First-principles data

According to r²SCAN, orthorhombic Ca₃Ga₄ (Immm) has an elastic constant C44 of 38.3 GPa, an elastic constant C55 of 29.0 GPa and an elastic constant C66 of 34.7 GPa.

According to r2SCAN+rVV10, tetragonal LaMg₂Sb₂ (I4/mmm) has an absolute value of eQV_zz/h at the magnesium nucleus of 0.954 MHz, a highest nuclear quadrupole resonance frequency of magnesium of 0.286 MHz, a Vzz at the Sb nucleus of 10.1 ×10²¹ V/m², a (Vxx − Vyy)/Vzz at the Sb site of 0.00, an absolute value of eQV_zz/h at the antimony nucleus of 132 MHz and a highest nuclear quadrupole resonance frequency of antimony of 39.6 MHz.

According to r2SCAN+rVV10, monoclinic Ba₅AuAs (P2₁/m) has a shortest Ba–As distance of 3.20 Å and a shortest Ba–Au distance of 3.22 Å.

According to r2SCAN+U, Sr2FeMoO6 (P21/c) has a m(Fe) of 3.94 μ_B and a m(Mo) of -0.45 μ_B.

According to r²SCAN, tetragonal V₂CrPd₉ (P4/mmm) has a Vzz at the V nucleus of -1.03 ×10²¹ V/m², a (Vxx − Vyy)/Vzz at the V site of 0.00, an absolute value of eQV_zz/h at the vanadium nucleus of 1.29 MHz and a highest nuclear quadrupole resonance frequency of vanadium of 0.277 MHz.

According to r2SCAN+rVV10, Sr(HSeO3)2 (P-1) has an average atomic basin volume of strontium from Bader analysis of 16.6 Å^3, an average atomic basin volume of hydrogen from Bader analysis of 1.6 Å^3, an average atomic basin volume of selenium from Bader analysis of 16.6 Å^3 and an average atomic basin volume of oxygen from Bader analysis of 15.7 Å^3.

At the r²SCAN level, TaCr4Al (F-43m) shows an imaginary part of the dielectric constant due to interband transitions at 3 eV of 17 and an imaginary part of the dielectric constant due to interband transitions at 5 eV of 15.

At the r2SCAN+U level, monoclinic CuMnAu₂O₆ (C2/c) shows a Vzz at the Cu nucleus of 13.5 ×10²¹ V/m², a (Vxx − Vyy)/Vzz at the Cu site of 0.08, an absolute value of eQV_zz/h at the copper nucleus of 72.0 MHz, a highest nuclear quadrupole resonance frequency of copper of 36.0 MHz, a Vzz at the Mn nucleus of -1.45 ×10²¹ V/m² and a (Vxx − Vyy)/Vzz at the Mn site of 0.71.

At the r²SCAN level, tetragonal YbCrMnP₂ (I4̄m2) shows an occupied Mn 3d band centre relative to EF of -3.15 eV, a 3p orbital population per P atom (occupied states) of 3.8 and an occupied P 3p band centre relative to EF of -4.18 eV.

According to HSE, trigonal Ba₃CaU₂O₉ (P3̄m1) has a largest magnitude of the magnetisation integrated over one U-centred atomic sphere of 0.86 μ_B.

At the r2SCAN+rVV10 shifted to the HSE06 gap level, TlAg2CaCl8 (P2/m) shows a RI (long-wavelength limit) of 3.20, a high-frequency relative permittivity of 10.2, a 589 nm refractive index of 2.23, a long-wavelength Δn of 2.618, an optical birefringence at 589 nm of 1.016 and an E_onset (direct absorption, α = 1/μm) of 0.57 eV.

At the r2SCAN+rVV10 level, rhombohedral PbSn₂Br₆ (R3̄m) shows a 6s orbital population per Pb atom (occupied states) of 2.0, an occupied Pb 6s band centre relative to the VBM of -6.87 eV, a 6p orbital population per Pb atom (occupied states) of 1.4, a 5s orbital population per Sn atom (occupied states) of 2.0, an occupied Sn 5s band centre relative to the VBM of -4.92 eV and a 5p orbital population per Sn atom (occupied states) of 1.4.

According to r2SCAN shifted to the HSE06 gap, rhombohedral Li₈SbS₆ (R3̄) has a calculated onset–gap separation (E_onset − E_gap) of 0.17 eV, an E_onset (direct absorption, α = 10/μm) of 0.73 eV, an optical absorption coefficient for vertical transitions at a wavelength of 589 nm of 11 per μm and a theoretical maximum power conversion efficiency of a 0.5 μm thick solar cell from direct absorption of 8.8 %.

At the r2SCAN+U+rVV10 level, orthorhombic Cs₂MoBr₅Cl (Fmm2) shows an average electron effective mass of 1.90 m₀.

At the r²SCAN level, tetragonal HfNb₂Sn (P4/mmm) shows a density of states at the Fermi level with spin-orbit coupling of 0.64 per eV per atom.

At the r2SCAN+U level, triclinic V₂OF₅ (P1) shows a hull distance of 0.0 meV per atom and a D_calc of 3.51 g/cm3.